DFT results

[DFT (PBEsol)] PbSiOSe2 (P212121, orthorhombic) (remark: without LO-TO splitting): highest zone-center phonon frequency = 974 cm-1
[DFT (PBEsol)] CuTi2Te4 (C2/m, monoclinic) (remark: without LO-TO splitting): highest zone-center phonon frequency = 263 cm-1